orthorhombic AgTa (space group Cmme) by DFT (PBEsol) => N(E) within ~0.4 eV of EF 0.681 states/eV per atom
ScAgCuGa (space group F-43m) by PET-MAD-S 1.6 (machine-learned potential) => Poisson's ratio (Voigt–Reuss–Hill average) 0.354
tetragonal CuTa5 (space group P4/mmm) by DFT (PBEsol) => mean atomic volume 16.6 Å³/atom
MoWN2 (space group P-6m2), 3 + 3 superlattice by DFT (PBEsol) => N(E) within ~0.4 eV of EF 0.539 states/eV per atom
orthorhombic BiAu4In2Sb (space group Amm2), superlattice period 1 + 1 by DFT (PBEsol) => mean atomic volume 21.8 Å³/atom
monoclinic Ir5Cu5In2 (space group P2/m), superlattice period 1 + 1 by DFT (LDA) => N(E) within ~0.4 eV of EF 1.089 states/eV per atom
monoclinic BiKSTe (space group P2_1/m) by MACE-MPA-0 (machine-learned potential) => mean atomic volume 32.5 Å³/atom
orthorhombic W3Cr (space group Immm) by SevenNet-0 (machine-learned potential) => bulk modulus 293 GPa
monoclinic NiPdFe3Mn (space group Pm) by PET-OMat-S (machine-learned potential) => mean atomic volume 12.1 Å³/atom
orthorhombic Au5Ti (space group Cmmm) by BLYP => calculated Eg 0.00 eV
rhombohedral SnCeO4 (space group R-3m), superlattice period 1 + 1 by LAK => mean atomic volume 12.4 Å³/atom
monoclinic BiFe2Sr2AsN (space group Cm), superlattice period 1 + 1 by DFT (PBEsol) (remark: not the ground state; doubtful) => N(E) within ~0.4 eV of EF 0.700 states/eV per atom